DFT results

Formula; Space group; System; Theory; Result
hydroxylated monoclinic HfO2(-111) surface (2.3 terminal OH/nm², 2.3 bridging OH/nm²); -; P atom (bonded to 3 H, and to Hf of the surface) of intact adsorbed PH3, coverage = 0.76/nm2; r2SCAN on r2SCAN+rVV10 geometries; "Bader charge of P (ground state) 1.48 e; Bader charge of P (with the core hole, counting its charge) 0.34 e; adsorbate's gain of Bader electrons with the core hole (which overstates the charge transfer) 0.19"
diamond-cubic Ge; Fd-3m; B on Ge's site next to P on Ge's site, at the measured lattice, charge 0, atom: P with 1 B at 2.06 Å and 3 Ge at 2.45 Å, part of the defect; r2SCAN meta-GGA; Bader charge of P (ground state) -0.56 e
hexagonal silicon carbide (SiC); P63mc, No. 186; P_C at the (4,1) SF on (0001), 4H stacking, Zhdanov indices ordered towards the Si face, total charge +1 e; r2SCAN (VASP); "Bader charge of P (on the site nearest the fault plane) -2.0 e; shortest P-Si distance (on the site nearest the fault plane) 2.139 Å; displacement of P off its site (on the site nearest the fault plane) 0.01 Å; Bader charge of P (far from the fault) -2.1 e; shortest P-Si distance (far from the fault) 2.142 Å; displacement of P off its site (far from the fault) 0.03 Å"
gallium nitride (GaN); -; defect pair of arsenic on the nitrogen site and phosphorus on the nitrogen site (As_N–P_N), charge 0, atom: P with 4 Ga at 2.19 to 2.21 Å, part of the defect; r2SCAN meta-GGA; Bader charge of P (ground state) -1.03 e